{"compound": "KNb5O13", "space_group": "Pbcm", "method": "r2SCAN", "mean K Bader volume [Å³]": 20.3, "mean Nb Bader volume [Å³]": 9.2, "mean O Bader volume [Å³]": 14.4}
{"compound": "Na3Co(AsO4)(BO3)", "space_group": "P2_1/m", "method": "r2SCAN+U", "mean Na Bader volume [Å³]": 8.4, "mean Co Bader volume [Å³]": 7.7, "mean B Bader volume [Å³]": 1.7, "mean As Bader volume [Å³]": 7.8, "mean O Bader volume [Å³]": 15.3}
{"compound": "ScMg3Au2", "space_group": "Pmc2_1", "method": "r2SCAN", "mean Sc Bader volume [Å³]": 12.5, "mean Mg Bader volume [Å³]": 7.0, "mean Au Bader volume [Å³]": 42.7}
{"compound": "Sr2Pd4ZnAs3", "space_group": "P-4m2", "method": "r2SCAN", "mean Sr Bader volume [Å³]": 18.1, "mean Pd Bader volume [Å³]": 20.5, "mean Zn Bader volume [Å³]": 15.1, "mean As Bader volume [Å³]": 21.2}
{"compound": "PdAuTe4", "space_group": "P2/m", "method": "r2SCAN+rVV10", "mean Pd Bader volume [Å³]": 18.4, "mean Au Bader volume [Å³]": 23.2, "mean Te Bader volume [Å³]": 28.3}
{"compound": "Rb5CmO4", "space_group": "Pmmn", "method": "r2SCAN+rVV10", "mean Rb Bader volume [Å³]": 27.5, "mean Bader volume per curium atom [Å³]": 23.9, "mean O Bader volume [Å³]": 20.7}
{"compound": "Mo2C", "space_group": "P-3m1", "method": "r2SCAN", "mean Mo Bader volume [Å³]": 14.2, "mean C Bader volume [Å³]": 9.2}
{"compound": "NpB6", "space_group": "Pm-3m", "method": "r2SCAN", "mean Np Bader volume [Å³]": 19.8, "mean B Bader volume [Å³]": 8.2}
{"compound": "CdP2", "space_group": "P21/c", "method": "r2SCAN", "mean Cd Bader volume [Å³]": 22.8, "mean P Bader volume [Å³]": 23.8}
{"compound": "RbZnBP2O8", "space_group": "P-1", "method": "r2SCAN", "mean Rb Bader volume [Å³]": 27.8, "mean Zn Bader volume [Å³]": 10.5, "mean B Bader volume [Å³]": 1.1, "mean P Bader volume [Å³]": 2.7, "mean O Bader volume [Å³]": 16.2}
{"compound": "Zr4RuPd", "space_group": "Cmmm", "method": "r2SCAN", "mean Zr Bader volume [Å³]": 17.2, "mean Ru Bader volume [Å³]": 24.3, "mean Pd Bader volume [Å³]": 22.1}
{"compound": "K2MnSb2Se6", "space_group": "C2/m", "method": "r2SCAN+rVV10", "mean K Bader volume [Å³]": 22.5, "mean Mn Bader volume [Å³]": 11.3, "mean Sb Bader volume [Å³]": 20.9, "mean Se Bader volume [Å³]": 34.9}